Computed values

## Pb₂KP₅O₁₅ (space group No. 7)
r²SCAN results
hull distance: 10 meV/atom
atomization energy per atom: 5.11 eV/atom
density: 4.37 g/cm³
formation enthalpy with spin-orbit coupling: -2.206 eV/atom